DFT results

- Sn/1H-MoS$_{2}$ free-standing monolayer with two adjacent top-face S monovacancies (one Sn atom): RPBE on r2SCAN+rVV10 geometries (remark: not checked against measurements; assumes that the spin changes freely) penetration barrier from above, relative to the landing site 5.05 eV, E$_{a}$ for penetration of the sheet from below, from the landing site 3.82 eV
- one palladium adatom on unsupported graphene with a 555–777 reconstructed divacancy: HSE06+rVV10 on r2SCAN+rVV10 geometries (remark: not checked against measurements) ΔE‡ for passage through the sheet, relative to the landing site 5.17 eV
- one Nb atom on a free-standing graphene monolayer with a divacancy and 4 substitutional N at its rim: rev-vdW-DF2 on r2SCAN+rVV10 geometries (remark: not checked against measurements; leaving the opening costs more) ΔE‡ for passage through the sheet, relative to the landing site 0.74 eV
- isolated sodium atom on a free-standing hexagonal BN monolayer with a quadruple vacancy, formed by removing one N atom and the three atoms bonded to it: RPBE on r2SCAN+rVV10 geometries (remark: not checked against measurements; leaving the opening costs more; this method shows no barrier at that structure) ΔE‡ for passage through the sheet, relative to the landing site -0.02 eV
- one K atom on a free-standing 1H-WSe$_{2}$ sheet with an O impurity on one Se site of the upper surface: HSE06+rVV10 on r2SCAN+rVV10 geometries (remark: not checked against measurements) penetration barrier from above, relative to the landing site 7.81 eV, E$_{a}$ for penetration of the sheet from below, from the landing site 7.21 eV
- one Mo atom on a free-standing graphene monolayer with a divacancy and 4 substitutional N at its rim: HSE06+rVV10 on r2SCAN+rVV10 geometries (remark: not checked against measurements; leaving the opening costs more) ΔE‡ for passage through the sheet, relative to the landing site 0.20 eV
- one Co atom on free-standing monolayer 1T-PtSe2 with one Pt vacancy: RPBE on r2SCAN+rVV10 geometries (remark: not checked against measurements; may not be converged; a trap on the path costs more to leave; from below, a trap on the path costs more to leave) penetration barrier from above, relative to the landing site 0.06 eV, E$_{a}$ for penetration of the sheet from below, from the landing site 2.82 eV
- one Ru atom on suspended single-layer 1H-TaS$_{2}$ with two vertically aligned S vacancies, one per face: RPBE on rev-vdW-DF2 geometries (remark: not checked against measurements) ΔE‡ for passage through the sheet, relative to the landing site 2.29 eV
- Ir adatom on a free-standing 1H-MoS$_{2}$ monolayer with a single top-side S vacancy, biaxially stretched by 2%: rev-vdW-DF2 on r2SCAN+rVV10 geometries (remark: not checked against measurements; from below, a trap on the path costs more to leave) penetration barrier from above, relative to the landing site 3.25 eV, E$_{a}$ for penetration of the sheet from below, from the landing site 1.02 eV
- single Sc atom on freestanding 1H-NbS$_{2}$ monolayer with one S vacancy in the top S layer: RPBE on rev-vdW-DF2 geometries (remark: not checked against measurements) penetration barrier from above, relative to the landing site 2.52 eV, E$_{a}$ for penetration of the sheet from below, from the landing site 2.52 eV
- single Pd atom on freestanding pristine monolayer 1T-HfSe$_{2}$: RPBE on r2SCAN+rVV10 geometries (remark: not checked against measurements; may not be converged) ΔE‡ for passage through the sheet, relative to the landing site 1.85 eV
- one Ru atom on defect-free freestanding single-layer 1H-MoSe$_{2}$: rev-vdW-DF2 on r2SCAN+rVV10 geometries (remark: not checked against measurements) ΔE‡ for passage through the sheet, relative to the landing site 1.00 eV
- single K atom on freestanding pristine monolayer 1T-TiS$_{2}$: rev-vdW-DF2 on r2SCAN+rVV10 geometries (remark: not checked against measurements) ΔE‡ for passage through the sheet, relative to the landing site 5.81 eV
- one V atom on free-standing graphene with a four-atom hole (one C and its three neighbours) whose 6 rim atoms each carry one H: HSE06+rVV10 on r2SCAN+rVV10 geometries (remark: not checked against measurements; may not be converged; leaving the opening costs more) ΔE‡ for passage through the sheet, relative to the landing site 0.37 eV
- single Ti atom on free-standing monolayer 1H-MoSe$_{2}$ with a V_MoSe6 vacancy complex (one Mo and its six Se neighbours missing): rev-vdW-DF2 on r2SCAN+rVV10 geometries (remark: not checked against measurements; may not be converged; the empty opening is metastable; a trap on the path costs more to leave; leaving the opening costs more) ΔE‡ for passage through the sheet, relative to the landing site 0.36 eV
- one K atom on suspended single-layer 1H-MoTe$_{2}$ with two vertically aligned Te vacancies, one per face: HSE06+rVV10 on r2SCAN+rVV10 geometries (remark: not checked against measurements; the highest hop lies on one face, not in the crossing) ΔE‡ for passage through the sheet, relative to the landing site 2.36 eV
- one Pd atom on a free-standing 1H-MoTe$_{2}$ sheet with an isolated Mo vacancy: r2SCAN+rVV10 (remark: not checked against measurements; a trap on the path costs more to leave; leaving the opening costs more) ΔE‡ for passage through the sheet, relative to the landing site 0.18 eV
- one Sn atom on a free-standing graphene monolayer with a divacancy and 4 substitutional O at its rim: r2SCAN+rVV10 (remark: not checked against measurements) ΔE‡ for passage through the sheet, relative to the landing site 1.96 eV
- isolated Ru atom on substrate-free single-layer h-BN with a 21.8° misorientation tilt boundary of pentagons and heptagons having homonuclear N-N bonds: RPBE on r2SCAN+rVV10 geometries (remark: not checked against measurements; the highest hop lies on one face, not in the crossing) penetration barrier from above, relative to the landing site 0.94 eV, E$_{a}$ for penetration of the sheet from below, from the landing site 2.28 eV
- single Ti atom on suspended single-layer 1T-PtS$_{2}$ with one V_S in the top face: r2SCAN+rVV10 (remark: not checked against measurements; the top is a crossing of two electronic states; a trap on the path costs more to leave; from below, a trap on the path costs more to leave; assumes that the spin changes freely) penetration barrier from above, relative to the landing site 2.29 eV, E$_{a}$ for penetration of the sheet from below, from the landing site 0.40 eV
- one Cr atom on free-standing monolayer 1H-TaS2 with one S vacancy in the upper face: rev-vdW-DF2 (remark: not checked against measurements; a trap on the path costs more to leave; assumes that the spin changes freely) penetration barrier from above, relative to the landing site 1.93 eV, E$_{a}$ for penetration of the sheet from below, from the landing site 2.27 eV
- one In atom on a substrate-free GaS single layer with an isolated S vacancy in the uppermost S plane: HSE06+rVV10 on r2SCAN+rVV10 geometries (remark: not checked against measurements) penetration barrier from above, relative to the landing site 2.75 eV, E$_{a}$ for penetration of the sheet from below, from the landing site 2.53 eV
- one Y atom on defect-free freestanding single-layer 1H-MoS$_{2}$: rev-vdW-DF2 on r2SCAN+rVV10 geometries (remark: not checked against measurements) ΔE‡ for passage through the sheet, relative to the landing site 4.42 eV
- Co adatom on freestanding h-BN monolayer with a one-ring, six-atom pore, 6 rim atoms each bonded to one H: r2SCAN+rVV10 (remark: not checked against measurements; assumes that the spin changes freely) ΔE‡ for passage through the sheet, relative to the landing site 0.55 eV